RPBE//rev-vdW-DF2 gives decomposition of adsorbed IrH(PF₃)₄ to adsorbed IrH(PF₃)₃ and adsorbed PF₃ on the Ir(111) surface (remark: no saddle, as the path falls straight to the products; further bonds break past the saddle; the reactant is unbound in this method, so this means little) an activation energy along the proposed path, from the adsorbed reactant of 1.04 eV. r2SCAN+rVV10 predicts that Rh/TaC(100) (single adatom, bare surface) has a minimum adatom–C distance at the TS of the lowest-barrier hop of 2.23 angstrom, a hTS of the easiest hop (zero at the clean surface's outermost atom) of 1.63 angstrom, a net Bader charge at the saddle point of the lowest-energy hopping path of -0.25 e and an absolute Hirshfeld spin moment of the adatom at the saddle point of the easiest hop of 0.00 μ_B.